First-principles data

Compound & Space group & System & Theory & Result & experimental value \\
\hline
Ca2NiCuH6 & Fm-3m & - & r2SCAN & formation energy -0.4 eV/atom & - \\
ZnNi3O2(SeO3)2 & R-3m & - & r²SCAN+U & calculated least direct gap 3.16 eV & - \\
SrAl2C2 & P-3m1 & carriers: electrons & PBEsol, with HSE06's band energies & acoustic phonons' share of the electrons' resistance, to the nearest 5% 10 %; electrons' density-of-states mass on HSE06's bands 1.03 mₑ & - \\
NiVSi2O7 & P1 & - & r²SCAN+U & density 3.98 g/cm³ & - \\
Ta5W2Mo2B2 & Cmmm & - & r2SCAN & density 15.26 g/cm³; states at Fermi level 0.37 per eV per atom & - \\
La9Bi7O16Se8 & Amm2 & (113) facet & r2SCAN & surface energy 0.7 J/m2 & - \\
ZrMo2O8 & C2/m & - & vdW-DF3-opt2 & density 4.19 g/cm³; energy above competing phases 21 meV/atom & ZrMo2O8 (phase not stated): density = 3.9 g/cm³ \\
Mg4BeB7 & P-6m2 & - & r2SCAN & volume 10 Å³/atom & - \\